Calculated properties

According to r²SCAN ΔSCF on HSE06 geometries, an N atom (bonded to 1 H at 1.00 Å, 1 Al at 1.91 Å and 2 Ga at 1.97 Å; bonded to the added H; 3.9 Å into the Al0.25Ga0.75N from the interface at the N face (000-1) of GaN) at interstitial H (charge +1; 4.9 Å into the Al0.25Ga0.75N from the interface at the N face (000-1) of GaN) in a stack of pseudomorphic Al0.25Ga0.75N/GaN(0001) (remark: atoms' shifts narrowly missed their lab check; one small model of the interface; the alloy is an ordered stand-in) has a ΔBE (N 1s, same atom, with defect minus without) of 1.30 eV. According to B2GP-PLYP-D3(BJ)//ωB97X-D3(BJ), the gas-phase ion-pair formation e⁻ + BMe2(SiCl3) → BMe2⁺ + SiCl3⁻ + e⁻ (remark: not checked against measurements) has a reaction threshold energy from thermochemistry at 0 K of 6.93 eV. According to optB86b-vdW, a 5-layer stack of WSe2 in AbA BcB AbA BaB AbA stacking (sites lettered from the bottom, anions in capitals) (remark: not checked against measurements) has a mean electrostatic potential at the atomic positions in layer 2 referenced to that in layer 1 (bottom layer counted first) of -39.2 mV, a mean electrostatic potential at the atomic positions in layer 3 referenced to that in layer 2 (bottom layer counted first) of 48.1 mV, a mean electrostatic potential at the atomic positions in layer 4 referenced to that in layer 3 (bottom layer counted first) of 0.5 mV and a mean electrostatic potential at the atomic positions in layer 5 referenced to that in layer 4 (bottom layer counted first) of -8.8 mV. At the r²SCAN+rVV10 level, the surface formed by adsorbing HCl on bare AlN(10-10) at an areal density of 1.1 nm⁻² (0.93 nm² slab cell) shows a mean Bader charge of added H bonded to 1 N of 0.37 e and a mean H-N bond distance for added H coordinated to 1 N of 1.022 Å. According to DFT-PBEsol, a free-standing 1 nm thick (110) film of Al1 Co1 in Pm-3m, No. 221 (5 atomic layers thick, [001] transport at 300 K, states projected onto atom-centered spheres) has a proportion of the total ballistic conductance G_bal on the Al and Co atoms of plane 1 from the top of 29.0 %, a proportion of the total ballistic conductance G_bal on the Al and Co atoms of plane 2 from the top of 14.7 % and a proportion of the total ballistic conductance G_bal on the Al and Co atoms of plane 3 from the top of 12.7 %. According to optB88-vdW//rev-vdW-DF2, H2 on Ru(0001) with 5.9 preadsorbed C2H5 per nm² (slab cell with a surface area of 1.02 nm²) (remark: a rough estimate, and no saddle) has an energy barrier for the molecule to penetrate the adlayer, relative to the gas phase of 0.24 eV. At the ωB97X-D3(BJ) level, the gas-phase protolysis SiH2Cl2 + (CH3)2NNH2 → SiHCl2NHN(CH3)2 + H2 shows a r_Si–N (new bond in product 1) of 1.69 Å, a Mayer bond order (MBO) of the newly formed Si–N bond in the first product of 1.26, a Si Hirshfeld charge (first product) of 0.37 e, a d(H–H) of the new bond in the second product of 0.76 Å and a Mayer BO (new H-H bond, product 2) of 1.00. According to scalar-relativistic r²SCAN, a single gas-phase pair of neutral Ca and Ti atoms (lowest-energy spin-unrestricted solution found) (remark: spin-contaminated, so the true ground state's may differ) has a net number of unpaired spins at a separation of 0.9 Å of 0.00, a net number of unpaired spins at a separation of 2.2 Å of 4 and a net number of unpaired spins at a separation of 2.4 Å of 4. At the rev-vdW-DF2 level, the loss of one H atom from adsorbed CH2CHC(O)CHCHCHC to the Ni(111) surface, leaving CH2CHC(O)CHCCHC* and H* (remark: this method missed its lab check; close to its periodic image, so may depend on the cell's size) shows an activation energy from the adsorbed reactant of 0.78 eV. According to r²SCAN-D4//ωB97X-D3(BJ), the gas-phase dissociation AlMe(OSiMe3) → Al(OSiMe3) + CH3 (remark: not checked against measurements) has a BDE(0 K) of 1.50 eV. According to RPBE, the Σ3 (111)[1-10] symmetric tilt grain boundary in bcc W (tension ⊥ GB, T = 0 K, fixed lateral cell, 30-site bicrystal, min. width 4.5 Å, GB–GB distance 14 Å, E_cut 450 eV, ε vs. clean bicrystal length, tension > 0) has a stress along the loading direction at 0% strain of -0.2 GPa, a stress along the loading direction at 3% strain of 10.2 GPa, a stress along the loading direction at 6% strain of 19.1 GPa, a stress along the loading direction at 9% strain of 26.4 GPa, a stress along the loading direction at 12% strain of 31.7 GPa and a stress along the loading direction at 15% strain of 35.6 GPa. At the DFT-PBEsol level, Y,Ga-codoped polar orthorhombic (Pca2_1) ZrO2 with Y on 3.12% and Ga on 3.12% of the cation sites and compensating vacancies on 1.56% of the O sites (zero pressure, single Zr30YGaO63 SQS realization, uniform (no nucleation or domain walls) switching through the tetragonal phase) (remark: not checked against measurements) shows an energy difference between the reversed and initial states at fixed dopant positions of 20.3 meV per formula unit and a P_s = ΔP/2 along the c axis of 43.6 μC/cm². According to rev-vdW-DF2, HCl adsorbed on bare TaC(100) (coverage 0.78 per nm², reacted: split into Cl (on Ta) and H (on Ta), 1 Cl-H bond opened) (remark: the same calculation in r2SCAN+rVV10 missed its lab check; other products may be lower) has an E_ads for reactive adsorption from the gas phase (negative if exothermic) of -1.58 eV. At the r²SCAN ΔSCF on r²SCAN+rVV10 geometries level, a C atom (in C2H5Ga; bonded to 3 H and C) of reacted GaEt3 (split into C2H5Ga (on Ni) and 2 × C2H5 (on Si)) on NiSi(010) (clean surface, Pnma indexing, b = shortest axis) (surface coverage 0.89 nm⁻²) (remark: its lab check passed, but had no case like this; the thin slab distorts; the surface is metastable, as it has a lower form; other products may be lower) shows a C 1s binding energy (referenced to the Fermi level, calibrated to one measured line) of 284.97 eV. According to r²SCAN+rVV10, a top Zn atom (originally bonded to 4 Cl) carrying 1 HCOO (the surface has 1 Cl fewer) on δ-phase ZnCl2(100) (1.82 nm² slab cell) has a net Bader charge on the Zn atom of 1.25 e, a Σq_Bader over the ligands of -0.69 e, an outward shift of the Zn atom of 0.25 Å, a shortest bond length between the Zn atom and the surface of 2.28 Å and a number of unbroken bonds between the Zn atom and the surface of 3. At the r²SCAN-D4/SMD//B3LYP-D4 level, the solution-phase reaction H2O + Zn(OH)(OGa(OH)2(H2O))(H2O)2 → Ga(OH)3(H2O) + Zn(OH)2(H2O)2 (H2O solvent) (solutes in molecular (undissociated) form, 1 M in pure water, implicit solvation only) (remark: checked against only a few measurements) shows a ΔG_rxn at 25 °C of 71.0 kJ mol⁻¹.